First-principles data

| crystal | space group | system | functional | remark | CBM depth below vacuum [eV] |
|---|---|---|---|---|---|
| monoclinic ordered Sb₂Se₁.₅Te₁.₅ | Pm, No. 6 | two-dimensional (2D) nanosheet, thickness of 2 layers | PBEsol+D3 | doubtful | 4.69 |